DFT results

La2Si2O7 (space group C2/m) was studied in HSE06+BSE (remark: doubtful), where its binding energy of the first direct exciton equals 0.962 eV, its optical gap (lowest bright exciton) equals 5.458 eV and its n_BSE(589 nm) equals 1.781. As measured, La2Si2O7 (phase not stated) has a refractive index of 1.762 (at 589 nm, greatest principal value). Within HSE06+BSE, tetragonal BaCl8SrZn2 (space group I-4) is found to have a binding energy of the first direct exciton of 0.718 eV, an optical gap (lowest bright exciton) of 5.316 eV, an onset of the high-absorption region (α ≥ 10/μm) of 5.154 eV, a reflectance (589 nm) of 9.203 % and a n(589 nm) of 1.871. Within HSE06+BSE, B1 CaO ((110)-plane biaxial strain: -3.6%, cell clamped out of plane) is found to have a binding energy of the first direct exciton of 0.432 eV, an optical gap (lowest bright exciton) of 5.105 eV and a n_BSE(589 nm) of 2.011. Experiment gives unstrained CaO (cubic, Fm-3m) a refractive index of 1.838 (at 589 nm, 298 K). Within HSE06+BSE, rhombohedral Mg2O8P2Sr (space group R-3) is found to have a binding energy of the first direct exciton of 0.954 eV and a n_BSE(589 nm) of 1.680. Within HSE06+BSE, SrPbMo2O8 (space group I-4) (+1.6% uniaxial strain along [001], other dimensions held) is found to have a binding energy of the first direct exciton of 1.161 eV, an optical gap (lowest bright exciton) of 3.704 eV and a n_BSE(589 nm) of 2.253. monoclinic Ge3Mg2O6Zn (space group Pm) was studied in HSE06+BSE, where its binding energy of the first direct exciton equals 0.531 eV, its optical gap (lowest bright exciton) equals 2.070 eV and its onset of the high-absorption region (α ≥ 10/μm) equals 1.965 eV. Within HSE06+BSE, orthorhombic CH4N2Se (space group Pmc21) (shear strain of +5.4% between the [100] and [001] directions) is found to have a binding energy of the first direct exciton of 1.045 eV, an optical gap (lowest bright exciton) of 3.406 eV and a n_BSE(589 nm) of 2.050. tetragonal O8Si2SnZr (space group I-4) ((001)-plane biaxial strain: +3%, cell clamped out of plane) was studied in HSE06+BSE, where its binding energy of the first direct exciton equals 0.548 eV, its optical gap (lowest bright exciton) equals 3.544 eV, its reflectance (589 nm) equals 13.08 % and its n(589 nm) equals 2.133. C2H3P (space group Cmc21) was studied in HSE06+BSE, where its binding energy of the first direct exciton equals 2.554 eV and its optical gap (lowest bright exciton) equals 3.937 eV. Within HSE06+BSE, cubic AlCs2H6Li (space group Fm-3m) is found to have a binding energy of the first direct exciton of 0.535 eV, a reflectance (589 nm) of 13.57 % and a n(589 nm) of 2.167. rhombohedral B6CaO12Pb2 (space group R-3) ((0001)-plane biaxial strain: -2.25%, cell clamped out of plane) was studied in HSE06+BSE, where its binding energy of the first direct exciton equals 0.807 eV and its n_BSE(589 nm) equals 2.006. rhombohedral Cl3Ge (space group R-3) was studied in G0W0+BSE, where its binding energy of the first direct exciton equals 1.611 eV, its optical gap (lowest bright exciton) equals 5.547 eV, its onset of the high-absorption region (α ≥ 10/μm) equals 5.383 eV, its reflectance (589 nm) equals 6.195 % and its n(589 nm) equals 1.663. Within HSE06+BSE, cubic BaNaP (space group F-43m) is found to have a binding energy of the first direct exciton of 0.402 eV. Within HSE06+BSE, Sr2Zr3O8 (space group C2/m) (at 8 GPa) is found to have a binding energy of the first direct exciton of 0.858 eV, an optical gap (lowest bright exciton) of 4.987 eV and a n_BSE(589 nm) of 2.048. Within HSE06+BSE, monoclinic O8Se3Te (space group Pm) (ε = +2% along [010], all other strain components zero) is found to have a binding energy of the first direct exciton of 0.766 eV, an optical gap (lowest bright exciton) of 4.118 eV, an onset of the high-absorption region (α ≥ 10/μm) of 4.017 eV, a reflectance (589 nm) of 15.30 % and a n(589 nm) of 2.285. Within HSE06+BSE, hexagonal BI3 (space group P63/m) (at p = 2 GPa) is found to have a binding energy of the first direct exciton of 1.177 eV. tetragonal Cs3F6Tl (space group I4/mmm) was studied in HSE06+BSE, where its binding energy of the first direct exciton equals 2.193 eV, its optical gap (lowest bright exciton) equals 4.143 eV, its onset of the high-absorption region (α ≥ 10/μm) equals 4.026 eV, its reflectance (589 nm) equals 5.601 % and its n(589 nm) equals 1.620. Within HSE06+BSE, triclinic N (space group P-1) (-0.75% axial strain in the [010] direction) is found to have a binding energy of the first direct exciton of 5.914 eV, an optical gap (lowest bright exciton) of 7.550 eV and a n_BSE(589 nm) of 1.414. In the lab, unstrained N2 (solid) shows a refractive index of 1.22 (4 K). orthorhombic AgBr2Cl2Cs2Li (space group Pmm2) was studied in HSE06+BSE, where its binding energy of the first direct exciton equals 0.960 eV, its optical gap (lowest bright exciton) equals 3.572 eV, its onset of the high-absorption region (α ≥ 10/μm) equals 3.481 eV, its reflectance (589 nm) equals 9.200 % and its n(589 nm) equals 1.871. Within HSE06+BSE, H5NCl2 (space group Imm2) (+1.8% shear strain between [010] and [001]) is found to have a binding energy of the first direct exciton of 1.193 eV, an optical gap (lowest bright exciton) of 5.680 eV and a n_BSE(589 nm) of 1.685. Within HSE06+BSE, rhombohedral B4CCl6O (space group R3m) is found to have a binding energy of the first direct exciton of 2.477 eV, an optical gap (lowest bright exciton) of 3.569 eV and a n_BSE(589 nm) of 1.823. Within HSE06+BSE, zircon-type LuVO4 (space group I41/amd) (+1% uniaxial strain along [110]) (remark: doubtful) is found to have a binding energy of the first direct exciton of 1.062 eV and a n_BSE(589 nm) of 2.197. Within HSE06+BSE, monoclinic CCl3F3Si (space group C2/m) is found to have a binding energy of the first direct exciton of 2.800 eV, an optical gap (lowest bright exciton) of 5.379 eV and a n_BSE(589 nm) of 1.642. tetragonal LaNbO4 was studied in HSE06+BSE (remark: doubtful), where its binding energy of the first direct exciton equals 0.903 eV, its optical gap (lowest bright exciton) equals 5.167 eV and its n_BSE(589 nm) equals 2.164. As measured, LaNbO4 (fergusonite, C2/c) has a refractive index of 2.187 (single crystal, greatest principal value). Within HSE06+BSE, scheelite O4SrW (+1.5% axial strain in the [110] direction) is found to have a binding energy of the first direct exciton of 1.842 eV, an optical gap (lowest bright exciton) of 4.572 eV and a n_BSE(589 nm) of 1.936. When unstrained O4SrW (scheelite, I41/a) is measured, the refractive index is 1.8897 (single crystal, at 632.8 nm, in the basal plane, minimum deviation prism). Within HSE06+BSE, AgAsF4 (space group P4/mmm) is found to have a binding energy of the first direct exciton of 0.650 eV, a reflectance (589 nm) of 10.84 % and a n(589 nm) of 1.982. Within HSE06+BSE, XeF2 (space group I4/mmm) (at 2 GPa) is found to have a binding energy of the first direct exciton of 2.713 eV and an optical gap (lowest bright exciton) of 3.206 eV. Within G0W0+BSE, rhombohedral GeO3Zr (space group R3m) is found to have a binding energy of the first direct exciton of 0.605 eV, an optical gap (lowest bright exciton) of 4.956 eV and a n_BSE(589 nm) of 2.175. Within HSE06+BSE, monoclinic CaCl4Ge (space group C2/m) is found to have a binding energy of the first direct exciton of 0.481 eV, an optical gap (lowest bright exciton) of 3.610 eV and a n_BSE(589 nm) of 2.191. Within HSE06+BSE, trigonal CaH2S2 (space group P-3m1) is found to have a binding energy of the first direct exciton of 1.006 eV, an optical gap (lowest bright exciton) of 4.127 eV and a n_BSE(589 nm) of 2.041. Within G0W0+BSE, orthorhombic Al2O4Sn (space group Cmcm) is found to have a binding energy of the first direct exciton of 0.373 eV, an optical gap (lowest bright exciton) of 2.753 eV and a n_BSE(589 nm) of 2.560. Rb2SBr4 (space group I4/mmm) (+4.5% shear strain between [100] and [001]) was studied in G0W0+BSE, where its binding energy of the first direct exciton equals 2.040 eV.